First-principles data

Task: estimate the scalar-relativistic PBE0 result for the S–V pair (neutral atoms, isolated) (lowest electronic state found, spin-unrestricted) (remark: unlike r2SCAN's).
Answer: difference between the numbers of majority- and minority-spin electrons at 0.2 Å 1, difference between the numbers of majority- and minority-spin electrons at 1.1 Å 3, difference between the numbers of majority- and minority-spin electrons at 1.3 Å 1 and difference between the numbers of majority- and minority-spin electrons at 1.4 Å 1

Task: estimate the scalar-relativistic r²SCAN result for the Ne–P pair (neutral atoms, isolated) (lowest electronic state found, spin-unrestricted).
Answer: difference between the numbers of majority- and minority-spin electrons at 1.4 Å 1, difference between the numbers of majority- and minority-spin electrons at 1.5 Å 1, difference between the numbers of majority- and minority-spin electrons at 1.6 Å 1, difference between the numbers of majority- and minority-spin electrons at 1.8 Å 3, difference between the numbers of majority- and minority-spin electrons at 2 Å 3 and difference between the numbers of majority- and minority-spin electrons at 2.2 Å 3

Task: estimate the scalar-relativistic r²SCAN result for the As–Bi pair (neutral atoms, isolated) (lowest electronic state found, spin-unrestricted).
Answer: difference between the numbers of majority- and minority-spin electrons at 0.9 Å 0.00, difference between the numbers of majority- and minority-spin electrons at 1 Å 0.00, difference between the numbers of majority- and minority-spin electrons at 1.1 Å 0.00, difference between the numbers of majority- and minority-spin electrons at 1.2 Å 0.00, difference between the numbers of majority- and minority-spin electrons at 1.3 Å 0.00 and difference between the numbers of majority- and minority-spin electrons at 1.4 Å 0.00

Task: estimate the scalar-relativistic ωB97M-V result for the Si–Nb pair (neutral atoms, isolated) (lowest electronic state found, spin-unrestricted) (remark: unlike r2SCAN's).
Answer: difference between the numbers of majority- and minority-spin electrons at 1.5 Å 1 and difference between the numbers of majority- and minority-spin electrons at 1.6 Å 1

Q: What does scalar-relativistic Hartree-Fock give for the Co–Xe pair (neutral atoms, isolated) (lowest electronic state found, spin-unrestricted) (remark: unlike r2SCAN's)?
A: The difference between the numbers of majority- and minority-spin electrons at 0.35 Å is 3, the difference between the numbers of majority- and minority-spin electrons at 1.6 Å is 3, the difference between the numbers of majority- and minority-spin electrons at 1.8 Å is 3 and the difference between the numbers of majority- and minority-spin electrons at 2 Å is 3.

Q: What does scalar-relativistic Hartree-Fock give for the Sc–Hg pair (neutral atoms, isolated) (lowest electronic state found, spin-unrestricted) (remark: unlike r2SCAN's)?
A: The difference between the numbers of majority- and minority-spin electrons at 0.3 Å is 1 and the difference between the numbers of majority- and minority-spin electrons at 2.6 Å is 1.

Q: What does scalar-relativistic CCSD(T) give for an isolated pair of neutral H and Si atoms (lowest electronic state found, spin-unrestricted) (remark: unlike r2SCAN's)?
A: The difference between the numbers of majority- and minority-spin electrons at 0.5 Å is 1.

Task: estimate the scalar-relativistic r²SCAN result for an isolated pair of neutral P and Ar atoms (lowest electronic state found, spin-unrestricted).
Answer: difference between the numbers of majority- and minority-spin electrons at 0.45 Å 1, difference between the numbers of majority- and minority-spin electrons at 0.5 Å 1, difference between the numbers of majority- and minority-spin electrons at 0.6 Å 1, difference between the numbers of majority- and minority-spin electrons at 0.7 Å 1, difference between the numbers of majority- and minority-spin electrons at 0.8 Å 3 and difference between the numbers of majority- and minority-spin electrons at 0.9 Å 3

Q: What does scalar-relativistic r²SCAN give for the Ca–Hf pair (neutral atoms, isolated) (lowest electronic state found, spin-unrestricted)?
A: The difference between the numbers of majority- and minority-spin electrons at 2.2 Å is 4, the difference between the numbers of majority- and minority-spin electrons at 2.4 Å is 4, the difference between the numbers of majority- and minority-spin electrons at 2.6 Å is 4 and the difference between the numbers of majority- and minority-spin electrons at 2.8 Å is 4.

Q: What does scalar-relativistic r²SCAN give for the Zn–Kr pair (neutral atoms, isolated) (lowest electronic state found, spin-unrestricted)?
A: The difference between the numbers of majority- and minority-spin electrons at 0.25 Å is 0.00, the difference between the numbers of majority- and minority-spin electrons at 0.3 Å is 2, the difference between the numbers of majority- and minority-spin electrons at 0.35 Å is 2, the difference between the numbers of majority- and minority-spin electrons at 0.4 Å is 2, the difference between the numbers of majority- and minority-spin electrons at 0.45 Å is 2 and the difference between the numbers of majority- and minority-spin electrons at 0.5 Å is 2.

Q: What does scalar-relativistic Hartree-Fock give for the Ba–La pair (neutral atoms, isolated) (lowest electronic state found, spin-unrestricted) (remark: unlike r2SCAN's)?
A: The difference between the numbers of majority- and minority-spin electrons at 0.7 Å is 3, the difference between the numbers of majority- and minority-spin electrons at 0.8 Å is 5, the difference between the numbers of majority- and minority-spin electrons at 1.8 Å is 5, the difference between the numbers of majority- and minority-spin electrons at 2.6 Å is 3 and the difference between the numbers of majority- and minority-spin electrons at 2.8 Å is 3.

Task: estimate the scalar-relativistic r²SCAN result for the Li–Y pair (neutral atoms, isolated) (lowest electronic state found, spin-unrestricted).
Answer: difference between the numbers of majority- and minority-spin electrons at 0.8 Å 2, difference between the numbers of majority- and minority-spin electrons at 0.9 Å 2, difference between the numbers of majority- and minority-spin electrons at 1 Å 2, difference between the numbers of majority- and minority-spin electrons at 1.1 Å 2, difference between the numbers of majority- and minority-spin electrons at 1.2 Å 2 and difference between the numbers of majority- and minority-spin electrons at 1.3 Å 2

Task: estimate the scalar-relativistic Hartree-Fock result for an isolated pair of neutral Be and Mn atoms (lowest electronic state found, spin-unrestricted) (remark: unlike r2SCAN's).
Answer: difference between the numbers of majority- and minority-spin electrons at 0.5 Å 3, difference between the numbers of majority- and minority-spin electrons at 0.6 Å 3, difference between the numbers of majority- and minority-spin electrons at 0.7 Å 3, difference between the numbers of majority- and minority-spin electrons at 0.8 Å 3, difference between the numbers of majority- and minority-spin electrons at 2 Å 7 and difference between the numbers of majority- and minority-spin electrons at 2.2 Å 7

Task: estimate the scalar-relativistic r²SCAN result for an isolated pair of neutral Tc and Ba atoms (lowest electronic state found, spin-unrestricted).
Answer: difference between the numbers of majority- and minority-spin electrons at 0.35 Å 1, difference between the numbers of majority- and minority-spin electrons at 0.4 Å 1, difference between the numbers of majority- and minority-spin electrons at 0.45 Å 1, difference between the numbers of majority- and minority-spin electrons at 0.5 Å 1, difference between the numbers of majority- and minority-spin electrons at 0.6 Å 3 and difference between the numbers of majority- and minority-spin electrons at 0.7 Å 1

Task: estimate the scalar-relativistic Hartree-Fock result for the Mo–Ir pair (neutral atoms, isolated) (lowest electronic state found, spin-unrestricted) (remark: unlike r2SCAN's).
Answer: difference between the numbers of majority- and minority-spin electrons at 0.35 Å 3, difference between the numbers of majority- and minority-spin electrons at 0.4 Å 3 and difference between the numbers of majority- and minority-spin electrons at 0.45 Å 5

Task: estimate the scalar-relativistic MP2 result for the Sc–Re pair (neutral atoms, isolated) (lowest electronic state found, spin-unrestricted) (remark: unlike r2SCAN's).
Answer: difference between the numbers of majority- and minority-spin electrons at 1.6 Å 0.00 and difference between the numbers of majority- and minority-spin electrons at 2 Å 0.00

Task: estimate the scalar-relativistic CCSD(T) result for a system of two uncharged Ti atoms in free space (lowest electronic state found, spin-unrestricted) (remark: less sure, as one determinant describes the pair poorly; unlike r2SCAN's).
Answer: difference between the numbers of majority- and minority-spin electrons at 1.5 Å 2

Q: What does scalar-relativistic Hartree-Fock give for the O–Zn pair (neutral atoms, isolated) (lowest electronic state found, spin-unrestricted) (remark: unlike r2SCAN's)?
A: The difference between the numbers of majority- and minority-spin electrons at 1.5 Å is 2 and the difference between the numbers of majority- and minority-spin electrons at 1.6 Å is 2.

Task: estimate the scalar-relativistic r²SCAN result for an isolated pair of neutral Al and Ge atoms (lowest electronic state found, spin-unrestricted).
Answer: difference between the numbers of majority- and minority-spin electrons at 0.2 Å 3, difference between the numbers of majority- and minority-spin electrons at 0.25 Å 1, difference between the numbers of majority- and minority-spin electrons at 0.3 Å 1, difference between the numbers of majority- and minority-spin electrons at 0.35 Å 1, difference between the numbers of majority- and minority-spin electrons at 0.4 Å 1 and difference between the numbers of majority- and minority-spin electrons at 0.45 Å 1

Q: What does scalar-relativistic r²SCAN give for an isolated pair of neutral P atoms (lowest electronic state found, spin-unrestricted)?
A: The difference between the numbers of majority- and minority-spin electrons at 0.125 Å is 0.00, the difference between the numbers of majority- and minority-spin electrons at 0.15 Å is 0.00, the difference between the numbers of majority- and minority-spin electrons at 0.2 Å is 0.00, the difference between the numbers of majority- and minority-spin electrons at 0.25 Å is 0.00, the difference between the numbers of majority- and minority-spin electrons at 0.3 Å is 2 and the difference between the numbers of majority- and minority-spin electrons at 0.35 Å is 2.

Task: estimate the scalar-relativistic r²SCAN result for the Sn–Hg pair (neutral atoms, isolated) (lowest electronic state found, spin-unrestricted).
Answer: difference between the numbers of majority- and minority-spin electrons at 0.4 Å 2, difference between the numbers of majority- and minority-spin electrons at 0.45 Å 0.00, difference between the numbers of majority- and minority-spin electrons at 0.5 Å 0.00, difference between the numbers of majority- and minority-spin electrons at 0.6 Å 2, difference between the numbers of majority- and minority-spin electrons at 0.7 Å 0.00 and difference between the numbers of majority- and minority-spin electrons at 0.8 Å 0.00

Q: What does scalar-relativistic r²SCAN give for the Au–Hg pair (neutral atoms, isolated) (lowest electronic state found, spin-unrestricted)?
A: The difference between the numbers of majority- and minority-spin electrons at 1.1 Å is 3, the difference between the numbers of majority- and minority-spin electrons at 1.3 Å is 1, the difference between the numbers of majority- and minority-spin electrons at 1.4 Å is 1, the difference between the numbers of majority- and minority-spin electrons at 1.5 Å is 1, the difference between the numbers of majority- and minority-spin electrons at 1.6 Å is 1 and the difference between the numbers of majority- and minority-spin electrons at 1.8 Å is 1.

Task: estimate the scalar-relativistic r²SCAN result for an isolated pair of neutral V and Ni atoms (lowest electronic state found, spin-unrestricted).
Answer: difference between the numbers of majority- and minority-spin electrons at 1.3 Å 3, difference between the numbers of majority- and minority-spin electrons at 1.4 Å 3, difference between the numbers of majority- and minority-spin electrons at 1.5 Å 3 and difference between the numbers of majority- and minority-spin electrons at 1.6 Å 3

Task: estimate the scalar-relativistic ωB97M-V result for the Zn–Te pair (neutral atoms, isolated) (lowest electronic state found, spin-unrestricted) (remark: unlike r2SCAN's).
Answer: difference between the numbers of majority- and minority-spin electrons at 0.4 Å 2, difference between the numbers of majority- and minority-spin electrons at 0.45 Å 2 and difference between the numbers of majority- and minority-spin electrons at 0.6 Å 0.00